Simulation summary

Q: What does RPBE give for Ag/Ta(110), single adatom at a close-packed step (remark: the same calculation in r2SCAN+rVV10 missed its lab check on metal adatoms)?
A: The ΔE_ads at the bottom of the step, from the free atom (negative for exothermic adsorption) is -2.699 eV.